crystal; symmetry; functional; result
PuBr3-type dysprosium chloride; -; r²SCAN+rVV10 shifted to the HSE06 gap; "a-axis refractive index at 589 nm 2.00; b-axis refractive index at 589 nm 1.90; refractive index along the c axis at 589 nm 1.96"
Ba6Ca2Ru3TaO18; P3m1; r2SCAN meta-GGA; "mean Bader effective charge Q_B of Ba 1.62 e; mean Bader effective charge Q_B of Ca 1.57 e; mean Bader effective charge Q_B of Ru 2.05 e; mean Bader effective charge Q_B of Ta 2.91 e; mean Bader effective charge Q_B of O -1.22 e"
Rb5OBr; C2/c; r²SCAN+rVV10; "bare plasma frequency ω_pl 1.54 eV; v_F,rms 3.70 ×10⁵ m/s; ρ_0 × λ 80.9 ×10⁻¹⁶ Ω m²; min. plasma freq. 1.23 eV; maximum plasma frequency 1.98 eV; ρ_0λ along the best axis 50.9 ×10⁻¹⁶ Ω m²"
BaAu4; I4/mmm; r2SCAN meta-GGA; "mean Bader atomic volume of barium 26.1 Å^3; mean Bader atomic volume of gold 24.1 Å^3"
Zr4PtZn3; Pmm2; r2SCAN meta-GGA; density of electronic states at ε_F 0.75 per eV per atom
NaCaYCdF8; I-4m2; r2SCAN meta-GGA; "mean Bader atomic volume of sodium 7.9 Å^3; mean Bader atomic volume of calcium 11.3 Å^3; mean Bader atomic volume of yttrium 11.9 Å^3; mean Bader atomic volume of cadmium 13.7 Å^3; mean Bader atomic volume of fluorine 14.1 Å^3"
SrZn2P2; P-3m1; r²SCAN+SOC; "spin splitting of the valence band 0.00 meV; k-linear spin-splitting coefficient of the valence band 0.00 eV Å; magnitude of the conduction-band spin splitting 0.00 meV; linear spin-splitting coefficient of the conduction band 0.00 eV Å"
PbAlOsO6; P312; r2SCAN meta-GGA; "hole eff. mass (ab plane) 1.9 m_0; hole effective mass along [001] 2.4 m_0"